Simulation summary

## YNiGa2 [Cmcm], r2SCAN structure, axes a < c < b
r²SCAN+SOC + Boltzmann transport with a constant mean free path results
remark: the same calculation in r2SCAN missed its lab check; so anisotropic that a polycrystal's value can lie far from the mean
ordinary weak-field Hall coefficient at 295 K (negative if electron-like) (field along a): 0.023 ×10⁻¹⁰ m³/C
ordinary weak-field Hall coefficient at 295 K (negative if electron-like) (field along b): 4.73 ×10⁻¹⁰ m³/C
ordinary weak-field Hall coefficient at 295 K (negative if electron-like) (field along c): 2.70 ×10⁻¹⁰ m³/C
ordinary weak-field Hall coefficient at 295 K (negative if electron-like) (averaged over directions): 2.49 ×10⁻¹⁰ m³/C

## Ni4Nb5P4 [I4/m, No. 87], r2SCAN-relaxed structure
r²SCAN + Boltzmann transport with a constant mean free path results
remark: this method missed its lab check; a component's sign depends on the scattering that is assumed
ordinary weak-field Hall coefficient at 295 K (negative if electron-like) (field along a): 1.26 ×10⁻¹⁰ m³/C
ordinary weak-field Hall coefficient at 295 K (negative if electron-like) (field along c): 2.81 ×10⁻¹⁰ m³/C
ordinary weak-field Hall coefficient at 295 K (negative if electron-like) (averaged over directions): 1.77 ×10⁻¹⁰ m³/C

## Y2MgGe2 [P4/mbm], r2SCAN structure
LAK + Boltzmann transport with a constant relaxation time results
remark: the same calculation in r2SCAN missed its lab check on Hall coefficients for a constant mean free path
ordinary weak-field Hall coefficient at 295 K (negative if electron-like) (field along a): -1.16 ×10⁻¹⁰ m³/C
ordinary weak-field Hall coefficient at 295 K (negative if electron-like) (field along c): 20.1 ×10⁻¹⁰ m³/C
ordinary weak-field Hall coefficient at 295 K (negative if electron-like) (averaged over directions): 5.91 ×10⁻¹⁰ m³/C

## Li2Pt [P6/mmm], r2SCAN structure
PBEsol + Boltzmann transport with a constant mean free path results
remark: the same calculation in r2SCAN missed its lab check; the lattice has imaginary phonons at 295 K in one or more functionals; a component's sign depends on the scattering that is assumed; so anisotropic that a polycrystal's value can lie far from the mean
ordinary weak-field Hall coefficient at 295 K (negative if electron-like) (field along a): -1.90 ×10⁻¹⁰ m³/C
ordinary weak-field Hall coefficient at 295 K (negative if electron-like) (field along c): -4.84 ×10⁻¹⁰ m³/C
ordinary weak-field Hall coefficient at 295 K (negative if electron-like) (averaged over directions): -2.88 ×10⁻¹⁰ m³/C

## Bi2Tl [P6/mmm, No. 191], r2SCAN-relaxed structure
PBEsol + Boltzmann transport with a constant mean free path results
remark: the same calculation in r2SCAN missed its lab check; without dispersion, so weakly bound layers or chains may lie too far apart; the lattice has imaginary phonons at 295 K in one or more functionals; a component's sign depends on the scattering that is assumed
ordinary weak-field Hall coefficient at 295 K (negative if electron-like) (field along a): -0.730 ×10⁻¹⁰ m³/C
ordinary weak-field Hall coefficient at 295 K (negative if electron-like) (field along c): -3.14 ×10⁻¹⁰ m³/C
ordinary weak-field Hall coefficient at 295 K (negative if electron-like) (averaged over directions): -1.53 ×10⁻¹⁰ m³/C

## WYC2 [Pnma, No. 62], r²SCAN geometry, b < a < c setting
r²SCAN+SOC + Boltzmann transport with a constant mean free path results
remark: the same calculation in r2SCAN missed its lab check; the mean Hall coefficient's sign depends on the scattering that is assumed; so anisotropic that a polycrystal's value can lie far from the mean
ordinary weak-field Hall coefficient at 295 K (negative if electron-like) (field along a): -0.306 ×10⁻¹⁰ m³/C
ordinary weak-field Hall coefficient at 295 K (negative if electron-like) (field along b): -12.8 ×10⁻¹⁰ m³/C
ordinary weak-field Hall coefficient at 295 K (negative if electron-like) (field along c): 6.44 ×10⁻¹⁰ m³/C
ordinary weak-field Hall coefficient at 295 K (negative if electron-like) (averaged over directions): -2.21 ×10⁻¹⁰ m³/C

## Sn4NiLu [Cmmm, No. 65], crystal structure from r2SCAN, cell edges a, c, b in order of increasing length
LAK + Boltzmann transport with a constant mean free path results
remark: the same calculation in r2SCAN missed its lab check; a component's sign depends on the scattering that is assumed; so anisotropic that a polycrystal's value can lie far from the mean
ordinary weak-field Hall coefficient at 295 K (negative if electron-like) (field along a): 4.16 ×10⁻¹⁰ m³/C
ordinary weak-field Hall coefficient at 295 K (negative if electron-like) (field along b): 0.524 ×10⁻¹⁰ m³/C
ordinary weak-field Hall coefficient at 295 K (negative if electron-like) (field along c): 6.67 ×10⁻¹⁰ m³/C
ordinary weak-field Hall coefficient at 295 K (negative if electron-like) (averaged over directions): 3.79 ×10⁻¹⁰ m³/C

## RbHg2 [Imma], r2SCAN structure, axes a < b < c
r²SCAN+SOC + Boltzmann transport with a constant relaxation time results
remark: the same calculation in r2SCAN missed its lab check on Hall coefficients for a constant mean free path
ordinary weak-field Hall coefficient at 295 K (negative if electron-like) (field along a): -6.05 ×10⁻¹⁰ m³/C
ordinary weak-field Hall coefficient at 295 K (negative if electron-like) (field along b): -7.23 ×10⁻¹⁰ m³/C
ordinary weak-field Hall coefficient at 295 K (negative if electron-like) (field along c): -3.99 ×10⁻¹⁰ m³/C
ordinary weak-field Hall coefficient at 295 K (negative if electron-like) (averaged over directions): -5.75 ×10⁻¹⁰ m³/C

## BaGe [Cmcm, No. 63], c < a < b setting
PBEsol + Boltzmann transport with electron-phonon scattering results
remark: the same calculation in r2SCAN missed its lab check on Hall coefficients for a constant mean free path; so anisotropic that a polycrystal's value can lie far from the mean
ordinary weak-field Hall coefficient at 295 K (negative if electron-like) (field along a): -33.5 ×10⁻¹⁰ m³/C
ordinary weak-field Hall coefficient at 295 K (negative if electron-like) (field along b): 1.66 ×10⁻¹⁰ m³/C
ordinary weak-field Hall coefficient at 295 K (negative if electron-like) (field along c): -22.9 ×10⁻¹⁰ m³/C
ordinary weak-field Hall coefficient at 295 K (negative if electron-like) (averaged over directions): -18.2 ×10⁻¹⁰ m³/C
phonon-limited Hall mobility at 295 K (from the means over directions): 28 cm²/(V s)

## Sc3Cu4Si4 [Immm], r2SCAN structure, axes a < b < c
r²SCAN + Boltzmann transport with a constant relaxation time results
remark: this method missed its lab check on Hall coefficients for a constant mean free path; a component's sign depends on the scattering that is assumed; so anisotropic that a polycrystal's value can lie far from the mean
ordinary weak-field Hall coefficient at 295 K (negative if electron-like) (field along a): 4.00 ×10⁻¹⁰ m³/C
ordinary weak-field Hall coefficient at 295 K (negative if electron-like) (field along b): -2.43 ×10⁻¹⁰ m³/C
ordinary weak-field Hall coefficient at 295 K (negative if electron-like) (field along c): 10.4 ×10⁻¹⁰ m³/C
ordinary weak-field Hall coefficient at 295 K (negative if electron-like) (averaged over directions): 3.98 ×10⁻¹⁰ m³/C

## CuLi2P [P63/mmc, No. 194], r2SCAN-relaxed structure
PBEsol + Boltzmann transport with a constant relaxation time results
remark: the same calculation in r2SCAN missed its lab check on Hall coefficients for a constant mean free path; so anisotropic that a polycrystal's value can lie far from the mean
ordinary weak-field Hall coefficient at 295 K (negative if electron-like) (field along a): -22.2 ×10⁻¹⁰ m³/C
ordinary weak-field Hall coefficient at 295 K (negative if electron-like) (field along c): 14.7 ×10⁻¹⁰ m³/C
ordinary weak-field Hall coefficient at 295 K (negative if electron-like) (averaged over directions): -9.89 ×10⁻¹⁰ m³/C

## Cu3Ti [Pmmn, No. 59], crystal structure from r2SCAN, cell edges a, c, b in order of increasing length
HSE06 + Boltzmann transport with a constant mean free path results
remark: the same calculation in r2SCAN missed its lab check; the mean Hall coefficient's sign depends on the scattering that is assumed; so anisotropic that a polycrystal's value can lie far from the mean
ordinary weak-field Hall coefficient at 295 K (negative if electron-like) (field along a): -0.212 ×10⁻¹⁰ m³/C
ordinary weak-field Hall coefficient at 295 K (negative if electron-like) (field along b): 0.795 ×10⁻¹⁰ m³/C
ordinary weak-field Hall coefficient at 295 K (negative if electron-like) (field along c): 1.74 ×10⁻¹⁰ m³/C
ordinary weak-field Hall coefficient at 295 K (negative if electron-like) (averaged over directions): 0.774 ×10⁻¹⁰ m³/C